Calculated properties

PBEsol ΔSCF on HSE06 geometries run on HfSiO₄/Si(001) stack, O atom (bonded to 2 Si at 1.65 Å with an angle of 143°; 1.7 Å from the defect's centre; at the interface) at a Si dangling bond (backed by two Si and one O) (charge 0; spin moment 1 μB; 0.6 Å into the Si from the interface) in a stack (remark: atoms' shifts narrowly missed their lab check; one small model of the interface) finished: initial-state term of the O 1s XPS chemical shift, measured from the mean peak position within the amorphous HfSiO₄ layer of the model without the defect = 0.31 eV, final-state shift ΔEFS(O 1s) vs. the mean line inside a-HfSiO₄ without the defect = -0.72 eV
rev-vdW-DF2 run on CH₃OH* dissociating to CH₃O* + H* on Ru(101̄5) at 2.4 Me-amd/nm², 1.69 nm² cell, Me-amd: N,N'-dimethylacetamidinate (remark: this method missed its lab check on clean surfaces' barriers) finished: reaction barrier measured from the adsorbed reactant = 0.60 eV, ETS − E(separately adsorbed products) = 1.15 eV
r2SCAN+rVV10 run on NH₂-terminated α-cristobalite SiO₂(101) (4.9 NH₂/nm²), band of the N-C stretch of CH3 bonded to N (mixed with the N-C stretch of CH2 bonded to C and N; C-C stretch of CH3 bonded to C; the higher in wavenumber of 2 such; one mode per cell) at the reacting site after the step N-H* + Hf(NEtMe)4 → N-Hf(NEtMe)3* + HNEtMe, A_cell = 1.6 nm² (remark: not checked against measurements; one of several forms of this termination; the product may have lower forms) finished: infrared band strength per cell for out-of-plane polarisation = 5.8 km/mol
LAK on r2SCAN geometries run on non-crystalline Ga₂O₃, Ga atom (bonded to 6 O; 3.21 Å from the defect) at an O vacancy (charge 0; the missing O was bonded to 3 Ga; nearest metals Ga at 1.7 Å, Ga at 1.7 Å, Ga at 2.1 Å, Ga at 3.1 Å and Ga at 3.2 Å) (remark: such values missed their lab check; a learned potential made the glass) finished: quadrupole interaction constant C_Q of the ⁷¹Ga nucleus = 16.5 MHz
r2SCAN ΔSCF on r2SCAN+rVV10 geometries run on β-Si3N4(0001) with 6.0 NH2 and 6.0 NH per nm², F atom (in ClF, which has no bond to the surface; bonded to Cl; accepting an H bond from N) of reacted ClF3 (split into ClF2 (with no bond to the surface) and F (on N)), coverage 0.67 per nm² (remark: not checked against measurements; other products may be lower) finished: F 1s CLS, initial-state component, relative to F bonded to Cl in ClF₃(g), 3-atom mean = -3.14 eV
r2SCAN+rVV10 run on hydroxylated α-Al2O3(0001), with 15.3 bridging OH per nm², band of the antisymmetric Hf-O stretch of O bonded to two Al and Hf (mixed with the skeletal bend at Al bonded to six O; the higher in wavenumber of 2 such; one mode per cell) at the reacting site after the step O-H* + (O)2HfCl2* → (O)3HfCl* + HCl (earlier: HfCl4 binds at O-H and loses Cl as HCl, then the grafted group loses Cl as HCl to another O-H), 1.4 nm² cell (remark: the product may have lower forms) finished: d_avg of the bonds involved in the stretching mode = 1.914 angstrom, interatomic force constant along the bond axis, from the Cartesian Hessian = 24.0 eV/Å²
PBEsol on r2SCAN geometries run on Br-passivated 2×1 Si(100) surface with each dimer atom capped by a single Br, one impact of a neutral 25 eV Ne atom, impinging along the normal, aimed 0.1 Å from the highest Si, with the line 0.77 Å from an Br atom 2.1 Å over the top and 0.10 Å from an Si atom in the top level, surface at 0 K (remark: not checked against measurements; one trajectory, not a mean) finished: total-energy difference, final state (relaxed slab, departed species at rest) minus initial state (undisturbed slab, free projectile) = 2.60 eV
r2SCAN run on an As vacancy near the interface of Al2O3 on Ga-terminated GaAs(001), 1.7 Å into the GaAs from interface 1, the upper cation-terminated (001) face of GaAs against Al2O3 (remark: one site in one model; one charge is only metastable; includes a wider rearrangement of the stack; the same calculation in HSE06 missed its lab check) finished: +3/+1 CTL relative to the GaAs VBM = -0.24 eV, +2/+1 CTL relative to the GaAs VBM = -0.82 eV
PBE0-D3(BJ) on r2SCAN+rVV10 geometries run on amorphous La2O3, reaction La-O + H2O → La-OH + H-O of one molecule with one La-O bond, at the bond with the lowest transition state found (remark: barely checked against measurements; a learned potential made the glass; probably about 0.2 eV too low, to judge by coupled cluster on molecules; the search is unsure in glasses with a metal; the molecule may have easier ways to react; the attacked bond doesn't fully break) finished: barrier to reaction from the molecule's energetically most favourable state beside the bond = 0.05 eV
r2SCAN with a full core hole run on amorphous In-Ga-O with In:Ga = 2:1, O atom (of a hydroxyl; neighbours In at 2.23 Å (which has 6 O), In at 2.26 Å (5 O); H at 0.971 Å; 0.97 Å from the defect) at interstitial H (charge +1; as a hydroxyl; nearest metals In at 2.6 Å, In at 2.6 Å, In at 2.8 Å, Ga at 2.8 Å and Ga at 3.0 Å), spectral broadening 1 eV, measured ZnO peak used as the energy calibration standard (remark: such values missed their lab check; a learned potential made the glass) finished: oxygen K-edge XAS onset (0.25 Mb cross-section threshold) = 532.68 eV, centre of gravity of the oxygen K-edge X-ray absorption spectrum over 528–548 eV = 538.80 eV, E_peak (O K-edge XAS, peak 1 of 3) = 535.1 eV, E_peak (O K-edge XAS, 2nd of 3 peaks) = 538.7 eV, O K-edge XANES peak position (peak 3 of 3) = 546.1 eV
LAK on r2SCAN geometries run on a-InGaZnO (In:Ga:Zn = 3:1:1), In atom (bonded to 5 O at 2.07 to 2.28 Å), defect-free, melt-quenched sample 5 (remark: such values missed their lab check, which had only other elements; a learned potential made the glass) finished: quadrupole coupling constant C_Q of ¹¹⁵In = 168 MHz
r2SCAN run on Ni2Al3 in P-3m1, P trapped at a vacancy of Al, the lowest of the inequivalent Al sites (remark: not checked against measurements; includes the vacancy's move to another kind of site) finished: common logarithm of the vacancy content per matrix atom that puts half of the P in P–vacancy complexes at 100 °C = -49.8, common logarithm of the vacancy content per matrix atom that puts half of the P in P–vacancy complexes at 400 °C = -27.9, common logarithm of the vacancy content per matrix atom that puts half of the P in P–vacancy complexes at 800 °C = -17.6